Computed values

PtN$_2$O$_2$ (space group R$\bar{3}$m), +2.4% strain along the [1$\bar{1}$00] axis, no transverse cell relaxation
functional: HSE06+D3(BJ)
theoretical electronic band gap: 2.99 eV

Ba$_2$YInAg$_2$S$_2$Se$_4$ (space group C2/m), -0.75% strain applied along the [100] axis
functional: r²SCAN0
theoretical electronic band gap: 2.29 eV

Ag$_2$Ir$_5$ (space group I4/mmm), in the unit cell of Ag$_2$Cu$_5$
functional: r²SCAN+rVV10
theoretical electronic band gap: 0.00 eV

ordered Cd$_{0.5}$Zn$_{0.5}$S (space group P3m1), biaxial ε$_∥$ = +1%, (0001) plane
functional: DFT (LDA)
theoretical electronic band gap: 1.48 eV

dimorphite (As$_4$S$_3$)
functional: DD-r²SCANH
remark: doubtful: the cell may not be fully relaxed
theoretical electronic band gap: 3.54 eV

LuScSi (space group I4/mmm), biaxial ε$_∥$ = -3%, (001) plane
functional: hybrid DFT (HSE06)
theoretical electronic band gap: 0.00 eV

Ta$_5$Mn$_4$Fe (space group P4/mmm)
functional: WC
theoretical electronic band gap: 0.00 eV

PdZnC$_4$N$_4$ (space group P4$_2$/mcm), under 3 GPa pressure
functional: PBEsol+DMFT
theoretical electronic band gap: 4.64 eV